DFT results

| Compound | System | Functional | Remark | Result |
|---|---|---|---|---|
| MgCl⁺ + I + 2e⁻ channel in electron ionization of gaseous MgClI | - | CCSD(T)//ωB97X-D3(BJ) | not checked against measurements | thermochemical threshold energy at 0 K 11.06 eV |
| loss of one H atom from adsorbed CH₂CH to the surface, forming C₂H₂* and H*, on Al-terminated Al₃Ti(110) | - | harmonic transition-state theory on rev-vdW-DF2 | this method missed its lab check on barriers | log10 of the forward rate constant in s⁻¹ (200 °C) 7.6; log10 of the forward rate constant in s⁻¹ (300 °C) 8.6; log10 of the forward rate constant in s⁻¹ (400 °C) 9.2; log10 of the backward rate constant in s⁻¹ (300 °C, per site at unit coverages) 7.4 |
| clean Mo(110) | surface Mo atom (bonded to H and 10 Mo, and to As of the adsorbate; level with the adsorbate-free surface's top heavy atom) beside reacted AsH3 (split into As (on Mo) and 3 × H (on Mo)), adsorbed at an areal density of 0.89/nm² | RPBE ΔSCF on r²SCAN+rVV10 geometries | its lab check passed, but had no case like this; other products may be lower | core-level Mo 3d5/2 binding energy (from the Fermi level, calibrated to one measured line) 227.81 eV; core-level Mo 3d5/2 binding-energy shift (relative to the substrate's own line) -0.09 eV |
| an antiparallel bilayer of HfSe2 on GaSe midway between AbbA BaC and AbbA CbA stacking | sites lettered from the bottom, anions in capitals, strained to a common lattice | DFT-LDA | not checked against measurements | energy relative to AbbA BaC stacking 3.56 meV per unit cell; interlayer spacing between the facing atomic planes 3.130 Å; electrostatic potential step (vacuum above minus below) -78.8 mV |
| reaction Co(CO)* → Co* + CO* on Si-terminated CoSi2(111) precovered with 2.7 Co per nm² | 1.12 nm² of surface per periodic cell | rev-vdW-DF2 | this method missed its lab check on clean surfaces' barriers; only an estimate, as no saddle converged | activation barrier from the adsorbed reactant 0.97 eV; energy of the transition state less that on the clean surface, both relative to the gas -0.42 eV |
| low quartz (silica) | Vac_Si–Liᵢ pair, ground-state configuration in each charge state | HSE06 hybrid DFT | the supercell may bias an open shell's anisotropy; it may have changed its form; not checked against measurements | change in formation energy at +2% biaxial strain in the (001) plane (charge -2, Fermi level at the valence band top) -270 meV |
| atomic F adsorbed on fluorinated β-Ga2O3(010), with 2.9 terminal F and 8.7 bridging F per nm² | areal density of adsorbates: 0.73 nm⁻² | ωB97M-V//r²SCAN+rVV10 | not checked against measurements; the surface is metastable, as it has a lower form; a bond of the surface opens | adsorption energy (negative if bound) -1.25 eV; adsorption energy (against half a free F2 molecule) -0.43 eV |
| acid dissociation [Fe(C₂H₆O₇P₂)(OH)(H₂O)₃] ⇌ [Fe(C₂H₅O₇P₂)(OH)(H₂O)₃]⁻ + H⁺ in water | ligand, in any protonation state: 1-hydroxyethane-1,1-diphosphonate | ωB97M-V/SMD//B3LYP-D4 with no outer waters and a literature proton hydration energy | this method missed its lab check; the method's mean absolute error on like measurements is 4.1 log units | pKa at 25 °C 0.9; standard Gibbs energy of reaction at 25 °C 5.1 kJ/mol |